DFT-r2SCAN gives Sr3YMg4 (P4/mmm) a bare conduction-electron plasma energy E_p of 3.53 eV, a minimum unscreened ħω_p over polarizations of 2.91 eV, an energy of the lowest plasmon mode of 9.61 eV, a plasmonic figure of merit −ε′/ε″ at 633 nm of 0.35, a solar absorptance α_s (opaque) of 38 % and a visible transmittance T_vis at a film thickness of 10 nm of 38 %.
DFT-r2SCAN gives Mo2Zn9Ga3 (P-3m1) a 400–700 nm absorption cross section per volume of a sphere in water in the small-particle limit of 7.5 μm²/μm³ and a 700–1350 nm absorption cross section per volume of a sphere in water in the small-particle limit of 7.9 μm²/μm³.
DFT-r2SCAN gives URh6Si4 (P-6m2) a reflectivity for light of wavelength 450 nm of 49 %, a reflectivity for light of wavelength 550 nm of 53 %, a reflectivity for light of wavelength 633 nm of 56 % and a reflectivity for light of wavelength 650 nm of 56 %.
When KTl2MoF6 (Fm-3m) is measured, the density is 6 g/cm³ (elpasolite, powder). r2SCAN+U predicts that KTl2MoF6 (Fm-3m) has a theoretical density of 5.88 g/cm³.
r2SCAN + SOC predicts that Sr6Br5Cl7 (Amm2) has a spin-orbit-induced spin splitting in the valence band of 0.00 meV and a conduction-band spin splitting of 0.00 meV.
DFT-r2SCAN predicts that Ba2CoIrGa6 (R-3m) has a ρλ along the worst axis of 73.9 ×10⁻¹⁶ Ω m².
DFT-r2SCAN gives ZrCuGa2 (P4/mmm) a cell volume per atom of 16.0 A^3/atom.
DFT-r2SCAN predicts that TiTa2Ru5B2 (P4/mbm) has an average net Bader charge per Ti atom of 1.44 e, an average net Bader charge per Ta atom of 1.45 e, an average net Bader charge per Ru atom of -0.76 e and an average net Bader charge per B atom of -0.28 e.
DFT-r2SCAN gives Y2ZnAl2 (C2/m) an average net Bader charge per Y atom of 1.49 e, an average net Bader charge per Zn atom of -1.51 e and an average net Bader charge per Al atom of -0.74 e.
DFT-r2SCAN gives Li2BaPu2O7 (I4/mmm) a ΔE_hull of 78 meV atom⁻¹, an energy of cohesion of 5.49 eV/atom, a theoretical density of 7.45 g/cm³ and a formation enthalpy with spin-orbit coupling of -2.917 eV/atom.
r2SCAN+U+rVV10 gives NaCaMnCl5 (C2/c) an electron effective mass along b of 1.1 m₀, a m_e* (3° from [10−1]) of 1.1 m₀ and a m_e* (10° from [101]) of 1.2 m₀.
r2SCAN+U predicts that MgIn2CrF6 (I4/mmm) has a θ_CW of 0.38 K.